DFT results

We ran harmonic transition-state theory on RPBE//rev-vdW-DF2 on the reaction CH3CH2CH3* → CH3CH2CH2* + H* on Mo(111) (remark: the reactant is unbound in this method, so this means little) and found that its log10 of the forward rate constant in s⁻¹ (200 °C) is 5.3, its log10 of the forward rate constant in s⁻¹ (300 °C) is 6.5 and its log10 of the forward rate constant in s⁻¹ (400 °C) is 7.4.

When Ag migration by the vacancy mechanism in MoSi2 (I4/mmm) (on Mo's site, paired with a vacancy of Mo) is calculated with RPBE on r²SCAN geometries (remark: not checked against measurements; an upper bound; activation energies built on it missed their lab check), the migration barrier (within the (001) plane) is 5.98 eV and the upper bound on the migration barrier (in all three dimensions) is 7.08 eV.

When the dissociation of SnF4(NH3) into SnF3(NH3) and F in the gas phase is calculated with PBE0-D3(BJ)//ωB97X-D3(BJ) (remark: not checked against measurements), the bond dissociation energy at 0 K is 4.61 eV.

We ran one-shot HSE06 on r²SCAN+rVV10 orbitals and geometries on a substrate-free ZrO2 film with a thickness of 8 cation layers, cut parallel to the (110) plane of the polar Pca21 crystal (polar along c, peroxide formed by adding 1 O to each face of the 37 Å² cell) (remark: not checked against measurements; the k-mesh can miss a band edge) and found that its ionisation energy (mean of both faces) is 7.00 eV, its electron affinity (mean of both faces) is 2.01 eV and its calculated band gap (counting any surface states) is 4.99 eV.